Calculated properties

| Crystal | Space group | Case | Method | Remark | Result |
|---|---|---|---|---|---|
| CCHCHCHC adsorbate on Al3Ta(110), Al-terminated | - | - | r2SCAN+rVV10//rev-vdW-DF2 | the same calculation in rev-vdW-DF2 missed its lab check | formation energy referenced to gas-phase CH4 and H2 7.42 eV |
| Ir(111) with 8.8×10¹⁴ O/cm² on its terrace | - | etch step *IrO + *O → IrO2(g) (the Ir is an adatom, and takes O from the terrace), surface area of 1.02 nm² per cell | r2SCAN+rVV10 | not checked against measurements; a structure isn't fully relaxed; the open-shell product is less sure | product desorption energy 3.56 eV |
| the reaction MoHCp(CO)3(g) + 3/4 chd(g) → Mo(s) + 3/4 C6H6(g) + CpH(g) + 3/8 CH2CHCCH(g) + 3/2 CO2(g) | - | chd: 1,3-cyclohexadiene | RPBE//rev-vdW-DF2 | this method missed its lab check, putting depositions too far uphill | ΔEel for the reaction -0.18 eV; ΔG_rxn (200 °C, each gas at 1 bar) -1.33 eV; ΔG_rxn (300 °C, each gas at 1 bar) -1.57 eV; ΔG_rxn (400 °C, each gas at 1 bar) -1.80 eV |
| α-quartz SiO2 | - | Ag_i, charge 0, spin 1/2, about C2 symmetry, nucleus: O with 2 Si at 1.62 to 1.63 Å, 2.96 Å from the atom with the most spin, mean of 2 alike | r2SCAN on HSE06 geometries | this charge is never the stable one | ¹⁷O quadrupole coupling constant -5.10 MHz; local spin population from Voronoi analysis 0.013 electrons |
| amorphous mixed oxide of indium, gallium and zinc in the atomic proportions 2:1:1 | - | O atom (neighbours Zn at 1.86 Å (which has 3 O), In at 2.19 Å (5 O), In at 2.28 Å (5 O), In at 2.47 Å (6 O); 3.86 Å from the defect) at an O vacancy (charge 0; the missing O was bonded to 3 In and 1 Ga; nearest metals In at 1.5 Å, In at 1.9 Å, Ga at 2.4 Å, In at 2.8 Å and Zn at 3.2 Å) | DFT (r2SCAN) | not checked against measurements; a learned potential made the glass; includes a lasting rearrangement of the glass; with the core hole its sign may differ | initial-state ΔBE(O 1s) vs. the O mean in the defect-free film 0.59 eV; ΔEB(O 1s, initial state) with respect to the same site in the defect-free cell 0.78 eV |
| antipolar Pbca HfO2 (001) slab in vacuum (8 cation layers) | - | indexed with a = 10.0 Å, b = 5.2 Å, c = 5.0 Å, no adsorbates | r2SCAN+rVV10 | not checked against measurements | surface stress f along the 5.21 Å cell axis (f > 0 for tension) -1.18 N/m; surface stress perpendicular to the 5.21 Å cell edge (tensile positive) 1.35 N/m; shear surface stress along the 5.21 Å cell edge (absolute value) 0.01 N/m |
| amorphous In-Ga-Zn oxide (In:Ga:Zn = 1:2:1) | - | O atom (neighbours Ga at 1.91 Å (which has 4 O), Zn at 1.97 Å (5 O), Zn at 2.05 Å (4 O), Zn at 2.10 Å (4 O)), defect-free, quenched sample 2, 1 eV broadening, energy scale calibrated to ZnO's measured peak | LAK with a full core hole on r2SCAN geometries | not checked against measurements; a learned potential made the glass | maximum cross-section σ_max of the 1st of 3 O K-edge absorption peaks 1.13 Mb; O K-edge XANES peak height (absolute cross section, 2nd of 3 peaks) 0.95 Mb; photoabsorption cross-section σ at the 3rd of 3 O K-edge peaks 0.43 Mb |
| sapphire (Al2O3) | - | Br_i diffusion, path: the lowest for long-range travel, charge -1 | DFT (r2SCAN) | not checked against measurements | lowest principal value of the migration dipole tensor, P_saddle − ⟨P_ground⟩ with the ground state averaged over its orientations (positive when it dilates the lattice) -10.0 eV; second-largest eigenvalue of the migration dipole tensor P_sad − ⟨Pgs⟩, ground state averaged over its orientations, positive sign for dilation -3.7 eV; ΔP_max, largest principal elastic dipole of the transition state after subtracting the orientation-averaged ground-state dipole (positive for dilatation of the crystal) 1.8 eV |
| amorphous mixed oxide of indium, gallium and zinc in the atomic proportions 4:2:3 | - | Zn atom (bonded to 4 O; to 5 O without the defect; 3.30 Å from the defect) at an O vacancy (charge +2; the missing O was bonded to 3 In and 1 Ga; nearest metals In at 2.0 Å, In at 2.4 Å, In at 2.7 Å, Ga at 2.9 Å and In at 3.2 Å) | DFT (r2SCAN) | not checked against measurements; a learned potential made the glass; without the cell's charged background, about 0.2 eV higher per unit of positive charge; with the core hole its sign may differ | initial-state ΔBE(Zn 1s) vs. the Zn mean in the defect-free film -0.21 eV; ΔEB(Zn 1s, initial state) with respect to the same site in the defect-free cell 0.01 eV |
| Au | Fm-3m, cubic | W solute substituting for Au at the 60° dislocation with Burgers vector 1/2⟨110⟩, Burgers vector b = 1/2⟨110⟩, ξ = ⟨110⟩, glide on (111), linear defect density of 1 per 8.7 Å | DFT (PBEsol) | - | W nearest-neighbour distance at the dislocation core 2.73 Å; net charge of W at the dislocation core from Löwdin population analysis -0.20 e; distance of the lowest-energy site from the dislocation core centre 7.6 Å; excess Voronoi cell volume at its preferred segregation site in the solute-free core -1.2 % |
| amorphous In2O3 | - | O atom (bonded to 3 In; 2.90 Å from the defect) at interstitial H (charge -1; as H on metal; nearest metals In at 1.9 Å, In at 2.0 Å, In at 2.8 Å, In at 2.8 Å and In at 3.3 Å) | LAK on r2SCAN geometries | such values missed their lab check; a learned potential made the glass; usually not the lowest form at this charge | nuclear quadrupole coupling constant C_Q of ¹⁷O 4.25 MHz |
| LaRh3Si2 | Imma, orthorhombic | DFT-r2SCAN optimised structure, c0 < a0 < b0 | r2SCAN + SOC + Boltzmann transport with a constant mean free path | the same calculation in r2SCAN missed its lab check; so anisotropic that a polycrystal's value can lie far from the mean | normal Hall coefficient at 295 K (low field along a, negative for n-type conduction) 7.53 ×10⁻¹⁰ m³/C; low-field ordinary Hall constant at 295 K for a field applied along the b direction (positive if hole-like) 27.9 ×10⁻¹⁰ m³/C; weak-field ordinary Hall constant at 295 K for a c-axis field (positive if hole-like) 27.0 ×10⁻¹⁰ m³/C; ordinary RH at 295 K (low-field limit, directional average, negative if electron-like) 20.8 ×10⁻¹⁰ m³/C |
| Mo2N | I4_1/amd, tetragonal | free-standing (100) nanofilm (thickness 0.64 nm), at 300 K, for charge transport in the [001] direction in a slab of 3 atomic planes | RPBE on rescaled r2SCAN geometries | not checked against measurements | ballistic Landauer conductance per unit width at μ − EF = -0.2 eV 3.74 G₀/nm; ballistic Landauer conductance per unit width at μ − EF = -0.1 eV 3.96 G₀/nm; ballistic Landauer conductance per unit width at μ − EF = +0.1 eV 3.42 G₀/nm; ballistic Landauer conductance per unit width at μ − EF = +0.2 eV 5.37 G₀/nm |
| surface-bound P(CH3)3 on the Al-terminated (001) plane of theta-phase CuAl2 | - | in-plane cell area 1.46 nm² | RPBE//rev-vdW-DF2 | not checked against measurements | average chemisorption or physisorption energy per adsorbate at 0.7 per nm², negative if bound -0.50 eV; average chemisorption or physisorption energy per adsorbate at 1.4 per nm², negative if bound -0.40 eV; average chemisorption or physisorption energy per adsorbate at 2.1 per nm², negative if bound -0.26 eV; average chemisorption or physisorption energy per adsorbate at 2.7 per nm², negative if bound -0.16 eV |
| amorphous gallium zinc oxide with an atomic Ga:Zn ratio of 1:1 | - | Zn atom (bonded to 5 O; 3.78 Å from the defect) at interstitial H (charge -1; as H on metal; nearest metals Zn at 1.7 Å, Zn at 1.9 Å, Ga at 2.4 Å, Ga at 3.2 Å and Zn at 3.3 Å) | DFT (r2SCAN) | not checked against measurements; a learned potential made the glass; usually not the lowest form at this charge; without the cell's charged background, about 0.2 eV higher per unit of positive charge; with the core hole its sign may differ | initial-state ΔBE(Zn 1s) vs. the Zn mean in the defect-free film -0.07 eV; ΔEB(Zn 1s, initial state) with respect to the same site in the defect-free cell -0.02 eV |
| gas-phase ion-pair formation e⁻ + HfCp2Br2 → HfCpBr2⁺ + Cp⁻ + e⁻ | - | - | ωB97M-V//ωB97X-D3(BJ) | not checked against measurements | 0 K thermochemical threshold energy 8.93 eV |
| gas-phase dissociation RuCpH(CO)2 → RuCpH(CO) + CO | - | - | PBE0-D3(BJ)//ωB97X-D3(BJ) | not checked against measurements | bond dissociation energy (BDE) at 0 K 2.62 eV |
| SiH3_ads on nickel (111) | - | - | rev-vdW-DF2 | - | nearest-neighbour Si_ads–Ni_surf distance 2.19 Å; nearest-neighbour H_ads–Ni_surf distance 1.57 Å; maximum Si-H bond length within the adsorbate 1.74 Å |
| amorphous InGaZnO4 | - | Zn atom (bonded to 4 O; 3.09 Å from the defect) at interstitial H (charge -1; as a hydroxyl; nearest metals Ga at 2.4 Å, Ga at 2.4 Å, Zn at 2.6 Å, Zn at 3.1 Å and Zn at 3.1 Å) | DFT (r2SCAN) | such values missed their lab check; a learned potential made the glass; metals trap two of the electrons, and in HSE06 such forms are almost never as stable as charge +1; includes a lasting rearrangement of the glass | ⁶⁷Zn C_Q -8.6 MHz; electric field gradient asymmetry parameter 0.23 |
| pre-reaction complex of the gas-phase insertion SiH4 + GeH2 → GeH3SiH3 | - | total electron spin 0 | ωB97M-V//ωB97X-D3(BJ) | not checked against measurements | enthalpy minus the summed enthalpies of the isolated reactants, all at 298 K -31.3 kJ mol⁻¹ |
| hydroxylated (0001) slab of wurtzite ZnO (bridging OH: 5.6 nm⁻²) | - | Al atom (in AlCl2; bonded to 2 Cl, and to 2 O of the surface) of the adsorbed product of the step O-H* + AlCl3 → O-AlCl2* + HCl, adsorbate coverage of 0.92 per nm² | r2SCAN ΔSCF on r2SCAN+rVV10 geometries | not checked against measurements; the slab has an unscreened polarization field; the product may have lower forms | Al 2p3/2 XPS peak shift in binding energy, referenced to Al with 3 bonded Cl neighbours in AlCl3 vapour -5.16 eV; initial-state contribution to the aluminum 2p3/2 chemical shift from aluminum with 3 bonded chlorine neighbours in AlCl3 vapour -3.95 eV; screening contribution to the Al 2p3/2 binding energy shift with respect to Al bound to 3 Cl atoms in gaseous AlCl3 -1.21 eV |
| wurtzite Al0.67Sc0.33N with 8.33% Y on the cation sublattice | - | (0001)-oriented film at +3% biaxial strain, single Al28Sc16Y4N48 special quasirandom structure, monodomain | DFT (LDA) | not checked against measurements; functionals disagree widely | piezoelectric tensor element e33 4.58 C/m² |
| prereaction complex for Al(CH3)3(g) + Si(O)(OSiH3)3(g) → Al(CH2)(CH3)2(g) + Si(OH)(OSiH3)3(g) | - | doublet; second reactant: a molecular model of a non-bridging oxygen, which is an Si-O radical; surface modeled: silica | r2SCAN-D4//ωB97X-D3(BJ) | not checked against measurements | enthalpy minus the summed enthalpies of the isolated reactants, all at 298 K -286.8 kJ mol⁻¹ |
| Br on S's site in free-standing monolayer 1T-ZrS2 | - | - | r2SCAN+rVV10 | depends on the cell's size; not checked against measurements | formation energy of the neutral defect relative to solid Br and α-S 0.18 eV |